DFT results

Calculations on Ni2SbO3 [P-1] with r2SCAN+U yield an electron DOS mass m_de of 1.0 m0, a CB effective density of states at room temperature of 2.7e+19 per cm³, an E(next same-spin CB) − E(lowest CB) of 0.56 eV, a hole effective mass of 3.3 m0, an effective hole mass for density of states calculations of 5.5 m0 and a VB effective density of states at room temperature of 3.2e+20 per cm³.

With r²SCAN, we obtain for Zr4IrPt [P4/mcc] a ΔH_f of -0.78 eV atom⁻¹.

With r²SCAN, we obtain for La2Au2Ga [P4/mbm] a density of states at the Fermi level with spin-orbit coupling of 0.60 per eV per atom.

With HSE, we obtain for C4HClN2S2 [P21/c] a calculated direct gap E_g^dir of 2.34 eV and a calculated E_g (with SOC) of 2.34 eV.

With r²SCAN, we obtain for Ca5AuZn4 [P4/mmm] a CIELAB lightness of 75, a CIELAB red-green coordinate a* of 0.00, a CIELAB b* of -1 and a CIE 1976 a,b chroma of 1.

Calculations on Nb4Ru5Zn [P4/mmm] with r²SCAN yield a ρλ product along the least favorable axis of 62.9 ×10⁻¹⁶ Ω m² and a current spin polarisation P of -2 %.

Calculations on CaYAuSi3 [Fmmm] with r²SCAN yield an average net Bader charge per Ca atom of 1.39 e, an average net Bader charge per Y atom of 1.75 e, an average net Bader charge per Au atom of -1.77 e and an average net Bader charge per Si atom of -0.45 e.

Calculations on C7H15NaO7Te [P21] with r2SCAN+rVV10 yield a G-modulus of 10.2 GPa, a tensile modulus of 26.1 GPa, a Poisson's ratio ν of 0.28, a theoretical density of 2.12 g/cm³, an incompressibility K of 19.4 GPa and a universal anisotropy factor A_U of 0.37.

With r²SCAN, we obtain for Sc2HfPd [P4/mmm] a CIELAB lightness of 78, a CIELAB red-green coordinate a* of 6, a CIELAB b* of 3 and a CIE 1976 a,b chroma of 7.

Calculations on Rb2SrCu3F12 [C2/m] with r²SCAN yield a shortest Cu–F distance of 1.86 Å, a shortest Sr–F distance of 2.47 Å and a shortest Rb–F distance of 2.74 Å.

With r²SCAN, we obtain for VRh2Ir [Ama2] a single-crystal elastic constant C11 of 584 GPa, a single-crystal elastic constant C12 of 175 GPa, a single-crystal elastic constant C13 of 175 GPa, a single-crystal elastic constant C22 of 535 GPa, a single-crystal elastic constant C23 of 184 GPa and a single-crystal elastic constant C33 of 538 GPa.

With r2SCAN+U, we obtain for BaMnAlF7 [C2/c] a ΔH_f of -3.75 eV atom⁻¹.